Calculated properties

| Compound | Symmetry | Case | Theory | Remark | Result |
|---|---|---|---|---|---|
| ordered In$_{0.5}$Ga$_{0.5}$Bi | - | thin (110)-oriented layer, ≈13-Å-thick layer with the outermost Bi substituted by P, indices in the ordered crystal's lattice basis | GGA-PBEsol | doubtful | density of states within about 0.2 eV of the Fermi level 0.414 states/eV per atom |
| SrPdSi3 | I4mm | (100) surface, 10.7 Å film | r2SCAN+SOC | doubtful | density of states within about 0.2 eV of the Fermi level 0.353 states/eV per atom |
| FeRh4 | I4/mmm | (101) surface, 7.9 Å film | GGA-PBEsol | not the ground state | density of states within about 0.2 eV of the Fermi level 1.473 states/eV per atom; spin polarisation near the Fermi level 7.76 %; largest spin moment on one atom 2.787 μB |
| Ni$_4$CoFe$_5$ | - | thin (110)-oriented layer, film thickness ca. 8 Å, Miller indices {310} in the underlying tetragonal lattice, Pd substitution at the outermost Fe positions | HSE06 hybrid DFT | doubtful: the cells may be in different spin or electronic states, so their differences needn't come from the stated change | density of states within about 0.2 eV of the Fermi level 0.338 states/eV per atom; spin polarisation near the Fermi level -33.33 % |